First-principles data

Within AM05, the (10-10) surface of NbTiN2 (P-3m1) (5.0 Å film) (remark: doubtful: it includes the strain energy of another functional's geometry) is found to have a surface formation energy of 2.1 J m-2.